Formula & Space group & Functional & Volume [Å³ per atom] \\
\hline
InGaPSb & P222₁ & PBEsol & 26.8 \\